Calculated properties

Rh(CH2CHCH2)(CO)2/Rh(211)
functional: detailed balance with unit sticking on RPBE//rev-vdW-DF2
remark: the same calculation in rev-vdW-DF2 missed its lab check on binding energies
base-10 logarithm of the desorption rate constant in s⁻¹ at 200 °C: -5.9
base-10 logarithm of the desorption rate constant in s⁻¹ at 300 °C: -1.7
base-10 logarithm of the desorption rate constant in s⁻¹ at 400 °C: 1.2

SiCl(CH3)3/Co(0001)
functional: detailed balance with unit sticking on rev-vdW-DF2
remark: this method missed its lab check on binding energies
base-10 logarithm of the desorption rate constant in s⁻¹ at 200 °C: 10.6
base-10 logarithm of the desorption rate constant in s⁻¹ at 300 °C: 11.5
base-10 logarithm of the desorption rate constant in s⁻¹ at 400 °C: 12.0

Al(acac)(CH3)2(ads) on Mo(321), acac: acetylacetonate
functional: detailed balance with unit sticking on optB88-vdW//rev-vdW-DF2
remark: the same calculation in rev-vdW-DF2 missed its lab check on binding energies; some starts fell apart, so it may be short-lived
base-10 logarithm of the desorption rate constant in s⁻¹ at 200 °C: -16.6
base-10 logarithm of the desorption rate constant in s⁻¹ at 300 °C: -10.2
base-10 logarithm of the desorption rate constant in s⁻¹ at 400 °C: -5.7

AlH2Cl/Cu(111)
functional: detailed balance with unit sticking on rev-vdW-DF2
remark: this method missed its lab check on binding energies
base-10 logarithm of the desorption rate constant in s⁻¹ at 200 °C: 0.0
base-10 logarithm of the desorption rate constant in s⁻¹ at 300 °C: 2.9
base-10 logarithm of the desorption rate constant in s⁻¹ at 400 °C: 4.8

Al(acac)Cl2 adsorbed on Al/Sc-terminated Al3Sc(111), acac: acetylacetonate
functional: detailed balance with unit sticking on optB88-vdW//rev-vdW-DF2
remark: the same calculation in rev-vdW-DF2 missed its lab check on binding energies
base-10 logarithm of the desorption rate constant in s⁻¹ at 200 °C: -2.3
base-10 logarithm of the desorption rate constant in s⁻¹ at 300 °C: 1.4
base-10 logarithm of the desorption rate constant in s⁻¹ at 400 °C: 4.0

AlCl2I adsorbed on the Al-terminated (110) surface of γ-TiAl
functional: detailed balance with unit sticking on rev-vdW-DF2
remark: this method missed its lab check on binding energies; some starts fell apart, so it may be short-lived
base-10 logarithm of the desorption rate constant in s⁻¹ at 200 °C: -4.4
base-10 logarithm of the desorption rate constant in s⁻¹ at 300 °C: -0.7
base-10 logarithm of the desorption rate constant in s⁻¹ at 400 °C: 1.9

AlH2(N(CH3)2)/RhAl(110) (Al/Rh termination)
functional: detailed balance with unit sticking on r2SCAN+rVV10//rev-vdW-DF2
remark: the same calculation in rev-vdW-DF2 missed its lab check on binding energies
base-10 logarithm of the desorption rate constant in s⁻¹ at 200 °C: -22.5
base-10 logarithm of the desorption rate constant in s⁻¹ at 300 °C: -15.8
base-10 logarithm of the desorption rate constant in s⁻¹ at 400 °C: -11.2

RuCl3/Ru(0001)
functional: detailed balance with unit sticking on optB88-vdW//rev-vdW-DF2
remark: the same calculation in rev-vdW-DF2 missed its lab check on binding energies; some starts fell apart, so it may be short-lived
base-10 logarithm of the desorption rate constant in s⁻¹ at 200 °C: -36.1
base-10 logarithm of the desorption rate constant in s⁻¹ at 300 °C: -26.7
base-10 logarithm of the desorption rate constant in s⁻¹ at 400 °C: -20.2